| crystal | symmetry | system | functional | remark | result |
|---|---|---|---|---|---|
| β-Si$_{3}$N$_{4}$ (0001) with surface densities of 6.0 nm⁻² for NH$_{2}$ and 6.0 nm⁻² for NH | - | surface N atom (bonded to 2 Si, and to Hf of the adsorbate; 1.4 Å below the adsorbate-free surface's top heavy atom) beside the adsorbed product of the step Hf-N-H* + WF6 → Hf-N-WF5* + HF (earlier: HfCl4 binds at N-H and loses Cl as HCl, then NH3 replaces the grafted group's Cl with NH2, releasing HCl (three times)), areal coverage of 0.67 per square nanometer | HSE06 ΔSCF on r2SCAN+rVV10 geometries | its lab check passed, but had no case like this; the product may have lower forms | N 1s XPS peak position on a binding-energy scale zeroed at the adsorbate-free surface's vacuum level and calibrated with one measured line 400.04 eV; N 1s binding energy shift relative to the substrate peak -0.40 eV |
| the aqueous cleavage of the Si-O bond of Si(CH3)3-OSi(CH3)3 by acid hydrolysis with H3O⁺ | - | 3 further explicit waters, etchant at 1 mol/L, direct path with no adduct | PBE0-D3(BJ)/SMD//B3LYP-D4 | this method missed its lab check; a structure keeps a stray imaginary mode; probably too high, as the hydronium must stay beside the bond | Gibbs energy of the transition state relative to the separated reactants (Si-O forms and Si-O breaks, 25 °C) 91.6 kJ/mol |
| Fd-3m Ge_(1−x)Tl_x with x = 1.56% (6.8×10²⁰ substitutional Tl atoms per cm³) | - | periodic arrangement of neutral dopant atoms, undoped bulk r2SCAN cell dimensions, without spin-orbit coupling, E$_{CBM}$ evaluated at L | r²SCAN | not checked against measurements | hole Fermi energy E$_{v}$ − E$_{F}$ of the undoped host at equal hole density in the rigid-band approximation 0.328 eV; rigid-band DOS at E$_{F}$ of the host at the same p-type carrier concentration 3.4e+21 per eV per cm³ |
| wurtzite Al$_{0.67}$Sc$_{0.33}$N with 33.3% Ga on the cation sublattice | - | cell relaxed to zero stress, single Sc$_{16}$Al$_{16}$Ga$_{16}$N$_{48}$ SQS, all units switched together via the layered hexagonal phase | r2SCAN+rVV10 | - | average volume per cation in the transition-state structure 22.59 Å3; c/a ratio at the transition state 1.281; calculated energy gap (at the transition state) 2.13 eV |
| O interstitial in amorphous In-Ga-O (In:Ga = 1:1) | - | - | HSE06 (relaxed in HSE06) | a learned potential made the glass; not checked against measurements, and a related check on crystals missed | standard deviation over sites of the effective correlation energy U 0.44 eV |
| gas-phase dissociative ionization e⁻ + MgCp → Mg⁺ + Cp + 2 e⁻ | - | - | ωB97M-V//ωB97X-D3(BJ) | not checked against measurements | thermodynamic threshold (T = 0 K) 9.41 eV |
| amorphous InGaZnO4 | - | O atom (bonded to 3 In and 1 Ga; 2.75 Å from the defect) at an O vacancy (charge +2; the missing O was bonded to 2 In and 1 Ga; nearest metals In at 2.3 Å, In at 2.5 Å, Ga at 3.0 Å, In at 3.2 Å and Ga at 3.4 Å) | HSE06 on r2SCAN geometries | such values missed their lab check; a learned potential made the glass | ¹⁷O quadrupolar coupling constant C_Q -2.41 MHz |
| breakdown of CH$_{2}$C(O)CHC(C)O already adsorbed on ruthenium (10$\bar{1}$1) into CH$_{2}$C(O)CHCO* and adsorbed C | - | - | harmonic transition-state theory on RPBE//rev-vdW-DF2 | - | log10 of the forward rate coefficient in s⁻¹ at 200 °C 4.0; log10 of the forward rate coefficient in s⁻¹ at 300 °C 5.8; log10 of the forward rate coefficient in s⁻¹ at 400 °C 7.0; log10 of the reverse rate constant in s⁻¹ at 300 °C, per site at unit coverages -2.3 |
| clean molybdenum (110) surface | - | Mo(CO)6 adsorbed on a full inhibitor layer of CF3COOH (bound by CF3COOH → C2OF3* + O* + ½ H2; 3.9 per nm²), less one molecule per cell,, 1.54 nm² surface unit cell | transition-state theory on r2SCAN+rVV10 | not checked against measurements; with estimated vibrations | Arrhenius activation energy for molecular desorption (250 °C) 0.72 eV; log10 of the frequency factor for molecular desorption in s⁻¹ at 250 °C 16.4; base-10 logarithm of the rate constant for desorption of the intact molecule in s⁻¹ at 150 °C 7.8; base-10 logarithm of the rate constant for desorption of the intact molecule in s⁻¹ at 250 °C 9.5; base-10 logarithm of the rate constant for desorption of the intact molecule in s⁻¹ at 350 °C 10.6 |
| Si(111) with one F on each top Si atom | - | etch step (*Si)3SiF + FNO(g) → (*Si)2SiF2 + *Si(NO) (FNO breaking the Si-Si back bond), surface unit cell of 1.15 nm² | r2SCAN+rVV10 | not checked against measurements; other bonds change too | product energy with respect to the separated reactants -2.94 eV |
| α-cristobalite SiO$_{2}$(101) at a single-silanol coverage of 4.9 groups/nm² | - | etch step (*O)3Sn(OH) + HF(g) + H2O(g) → (*O)3SnF + H2O(g) + H2O(g) (HF replacing OH, with H2O as the proton's relay; Sn in place of the reacting Si atom), 1.63 nm² supercell | HSE06-D3(BJ)//r2SCAN+rVV10 | r2SCAN+rVV10 missed its lab check on barriers; a barrierless path may exist; a higher saddle may lie on the way; the saddle covers only a later part of the step | relative TS energy (separated reactants = 0) -1.27 eV |
| θ-aluminium oxide | - | Al-vacancy-assisted migration of Al-site Ga, path: the lowest for long-range travel along one line, charge -3 | r²SCAN | not checked against measurements | activation barrier for hopping 2.54 eV |
| Si2N2O | Cmc21 | vacancy of O next to interstitial H, charge -2, spin 1/2, about C1 symmetry, nucleus: O with 2 Si at 1.62 to 1.64 Å, 3.73 Å from the atom with the most spin | HSE | - | smallest-magnitude principal value of the ¹⁷O hyperfine tensor -5.21 MHz; ¹⁷O principal hyperfine coupling constant (middle by magnitude) -5.25 MHz; largest-magnitude principal value of the ¹⁷O hyperfine tensor -11.8 MHz; core-polarisation term of the isotropic ¹⁷O HFCC 1.56 MHz |
| bare NiO(100) | - | etch step *Ni + *OH + HBr(g) → *Ni-Br + H2O(g) (HBr turning OH into H2O; once the site has reacted with 1 HBr), 1.38 nm² cell | r2SCAN+rVV10 | no Hubbard U | r(Ni–Br) for the newly formed bond, product 2.54 Å |
| gaseous SeO2Cl | - | name: chlorodioxoselenium | PBE0-D3(BJ)//ωB97X-D3(BJ) | this method's mean absolute error is over its lab check's limit | EA_ad 4.35 eV |
| hydroxylated monoclinic HfO2(-111), with 2.3 terminal OH and 2.3 bridging OH per nm² | - | C atom (bonded to H, 2 C and Co; one of 5 alike) of intact adsorbed CoCp(CO)2, coverage 0.76 per nm² | r2SCAN on r2SCAN+rVV10 geometries | a bond of the surface opens; less sure, as electrons probably drifted into a level that the hole pulls down | QTAIM charge of C in the presence of the core hole, including the hole's charge -1.24 e; adsorbate Bader electron gain in the core-hole state (overstates charge transfer) 0.19 |
| single F-for-O substitution in an amorphous oxide with cation composition In:Ga:Zn = 2:1:1 | - | O site originally coordinated by two Ga (1.86, 1.88 Å), Zn (2.10 Å) and In (2.14 Å), E$_{F}$ at the CBM, referenced to ½F$_{2}$ and ½O$_{2}$ | r²SCAN | a learned potential made the glass; not checked against measurements; one site in one model; in a larger cell the conduction band may take its electrons; includes a lasting rearrangement of the glass | E$_{f}$ (q = -1) 3.15 eV |
| gaseous Mo(allyl) | - | name: (allyl)molybdenum | binary-encounter-Bethe (BEB) theory on Hartree-Fock orbitals with an ωB97M-V threshold | not checked against measurements; Hartree-Fock's electronic state may differ from DFT's | total EI cross section (50 eV) 14.2 Å²; total EI cross section (70 eV) 14.6 Å²; total EI cross section (100 eV) 13.9 Å²; total EI cross section (200 eV) 10.8 Å²; total EI cross section (500 eV) 6.27 Å²; total EI cross section (1000 eV) 3.78 Å² |
| CCC* → C2* + C* step on the Al-terminated (001) facet of θ-CuAl$_{2}$ | - | - | rev-vdW-DF2 | the surface itself rearranges; a much lower path may exist | d(C–C) at the saddle point for the bond being cleaved 1.97 Å; ν$_{imag}$ of the transition state (magnitude, slab frozen) 351 1/cm; net QTAIM charge on the adsorbate in the transition state -4.24 e; zero-point energy correction to the forward activation energy -0.09 eV |
| ZnF$_{2}$(110) | - | ligand transfer F* + BCl3 → Cl* + BFCl2, which hands Cl to a top Zn atom (originally bonded to 5 F), surface unit cell of 1.65 nm² | RPBE//r2SCAN+rVV10 | not checked against measurements | initial-state adsorption energy E$_{ads}$ (negative values indicate binding) 0.00 eV; ΔE$_{rxn}$ (separated reactants → separated products) -0.62 eV |
| clean (001) face of TiSi$_{2}$ in the C54 structure | - | F atom (bonded to W, and to Ti of the surface; F-W 2.12 Å, F-surface Ti 2.05 Å; one of 2 alike) of intact adsorbed WF6, areal coverage of 0.64 per square nanometer | PBEsol ΔSCF on r2SCAN+rVV10 geometries | its lab check passed, but had no case like this; the thin slab distorts; the surface is metastable, as it has a lower form; at best metastable, as a reacted form is lower | E$_{B}$(F 1s) (E$_{F}$ = 0, calibrated to one experimental line) 684.15 eV |
| electron-impact fragmentation of CFClBr gas into the cation CFCl⁺ and the atomic anion Br⁻ | - | - | B2GP-PLYP-D3(BJ)//ωB97X-D3(BJ) | not checked against measurements | thermodynamic threshold (T = 0 K) 8.65 eV |
| reaction chain-C6* → CCCCC* + C* on Si-terminated tetragonal WSi2(112) | - | chain-C6: a chain of bare carbon atoms | harmonic transition-state theory on RPBE//rev-vdW-DF2 | the surface itself rearranges; only an estimate, as no saddle converged | log10 of the forward rate coefficient in s⁻¹ at 200 °C -5.8; log10 of the forward rate coefficient in s⁻¹ at 300 °C -2.4; log10 of the forward rate coefficient in s⁻¹ at 400 °C 0.0; log10 of the reverse rate constant in s⁻¹ at 300 °C, per site at unit coverages 2.9 |
| Rh(CH$_{2}$CHCH$_{2}$)$_{3}$* + O* → Rh(CH$_{2}$CHCH$_{2}$)$_{2}$(CH$_{2}$CHCH)* + OH* on Rh(211) | - | - | harmonic transition-state theory on optB88-vdW//rev-vdW-DF2 | the same calculation in rev-vdW-DF2 missed its lab check on barriers | log10 of the forward rate coefficient in s⁻¹ per surface site at 200 °C, for unit coverages of the reactants -0.6; log10 of the forward rate coefficient in s⁻¹ per surface site at 300 °C, for unit coverages of the reactants 1.7; log10 of the forward rate coefficient in s⁻¹ per surface site at 400 °C, for unit coverages of the reactants 3.3; log10 of the reverse rate constant in s⁻¹ at 300 °C, per site at unit coverages -3.4 |
| missing N atom near the interface of a SiO$_{2}$ film on GaN(1$\bar{1}$00) | - | depth 4.4 Å in GaN from interface 2, 4 Ga nearest neighbours | HSE | one site in one model; this method missed its lab check | (+3/+1) charge transition level above the VBM of GaN 0.35 eV; distance below the GaN CBM of the Fermi level at which charge states +3 and +1 have equal formation energy 2.86 eV; (+3/+1) charge transition level above the a-SiO$_{2}$ VBM 1.62 eV; CTL (+3/+1) depth below the a-SiO$_{2}$ CBM 5.85 eV; (+1/0) charge transition level above the VBM of GaN 2.97 eV; distance below the GaN CBM of the Fermi level at which charge states +1 and 0 have equal formation energy 0.24 eV |
| pair of neutral He and Lu atoms in vacuum | - | lowest electronic state found, relative to the separated-atom limit | scalar-relativistic ωB97M-V | not checked against measurements | interatomic potential energy U(r) at r = 0.1 Å 8864.3 eV; interatomic potential energy U(r) at r = 0.125 Å 6076.8 eV; interatomic potential energy U(r) at r = 0.15 Å 4364.4 eV; interatomic potential energy U(r) at r = 0.2 Å 2433.1 eV; interatomic potential energy U(r) at r = 0.25 Å 1469.5 eV; interatomic potential energy U(r) at r = 0.3 Å 951.6 eV |
| wurtzite ZnO | P63mc | Co on Zn's site, charge +1, spin 2, about Cs symmetry, nucleus: O with 1 Co at 1.86 Å and 3 Zn at 2.02 to 2.06 Å, 1.86 Å from the atom with the most spin | HSE | - | smallest-magnitude principal value of the ¹⁷O hyperfine tensor -9.17 MHz; ¹⁷O principal hyperfine coupling constant (middle by magnitude) -12.8 MHz; largest-magnitude principal value of the ¹⁷O hyperfine tensor -21.6 MHz; core-polarisation term of the isotropic ¹⁷O HFCC 7.11 MHz |
| bixbyite In2O3 | Ia-3 | interstitial As, with the pure elements as reservoirs | HSE | a lower state may be missing; not checked against measurements | formation energy with the Fermi level at midgap 0.59 eV; favored charge state for the Fermi level at the gap center 3 e; energy of formation for net charge +3 with the electron chemical potential at the VBM -3.32 eV |
| aqueous oxidation of the Si-Si bond of Si(OH)F-Si on an edge of a ten-atom cage cut from silicon and capped with H, as on a (100) face (a cluster model of silicon) by peracetic acid | - | 3 additional explicit water molecules, 1 M etchant, stepwise oxidation | r2SCAN-D4/SMD//B3LYP-D4 | this method missed its lab check; the change with temperature is unreliable | base-10 logarithm of the per-bond Eyring rate in s⁻¹ at 80 °C and an etchant concentration of 1 mol L⁻¹ 5.5 |
| bare Ta(110) substrate | - | ordered monolayer of the carboxylic acid C19H38O2 (R-COOH → RCOO* + ½ H2, R = octadecyl), areal density 5.21 nm⁻², 2-molecule supercell | BEEF-vdW on rev-vdW-DF2 geometries | not checked against measurements; a carboxylate has bent over, and binds through its carbon too | per-molecule reaction energy ΔE$_{r}$ (from the uncoated surface and gaseous reactant, ΔE$_{r}$ < 0 favorable) -3.38 eV |
| bond scission of adsorbed AlH$_{3}$I that gives AlH$_{2}$I* and H* on copper (111) | - | - | harmonic transition-state theory on rev-vdW-DF2 | this method missed its lab check on barriers; the path may not begin at the reactant's pose; the saddle is mainly another motion than the bond's breaking | log10 of the reverse rate constant in s⁻¹ at 300 °C, per site at unit coverages 10.5 |
| O⁺ fragment ion production via e⁻ + CrO$_{3}$ → CrO$_{2}$ + O⁺ + 2e⁻ in the gas phase | - | - | r2SCAN-D4//ωB97X-D3(BJ) | not checked against measurements; the double hybrid and the other functionals disagree | thermodynamic threshold (T = 0 K) 18.70 eV |